Simulation summary

When tetragonal Ga7Pd2Sc (space group I4/mmm, #139) is calculated with vdW-DF3-opt1, the DOS near E_F (about ±0.2 eV) is 0.290 states/eV per atom. When B2 CoSi is calculated with r²SCAN, the V/N is 11 Å³/atom. We ran HSE06 on orthorhombic ordered SrSe0.25Te0.75 (space group Cmmm, #65) (+2.4% [100] uniaxial strain) (remark: doubtful) and found that its m_e* is 0.35 m_e. We ran r²SCAN on orthorhombic Sn8PtCo (space group C222, #21) and found that its V/N is 23 Å³/atom. We ran LDA on tetragonal CdFe2Mn (space group P4/mmm, #123) (remark: doubtful) and found that its elastic stiffness c44 is 120.0 GPa, its magnetocrystalline anisotropy energy (positive for an easy axis) is -0.026 meV per atom, its volumetric magnetocrystalline anisotropy K_mc (positive for easy axis, negative for easy plane) is -0.334 MJ/m³, its orbital part of the moment on the most strongly magnetic element is 0.011 μ_B and its ν_H is 0.307. We ran r²SCAN on triclinic PbSnCs2Se6 (space group P1, #1) and found that its m_e* is 0.60 m_e. When NaMg2AlSe4 (space group I-42m) is calculated with SG4, the E_f is -1.0 eV per atom. When orthorhombic AgMg3Nb6 (space group Amm2, #38) is calculated with HSEsol+SOC, the V/N is 18 Å³/atom. We ran PET-OMat-S (machine-learned potential) on orthorhombic GaAlCoSc (space group Cmc21, #36) (remark: without LO-TO splitting) and found that its highest optical phonon frequency at Γ is 322 cm⁻¹. When monoclinic PdNi3Nb8 (space group C2/m, #12) is calculated with MACE-MPA-0 (machine-learned potential), the bulk modulus B is 187 GPa. When tetragonal PbRb2Br2I2 (space group I4/mmm, #139) is calculated with LAK, the m_e* is 0.29 m_e. When ZnHg4Se2Te3 (space group I-4m2) (+0.5% biaxial strain in the (001) plane) is calculated with PBEsol, the V/N is 31 Å³/atom.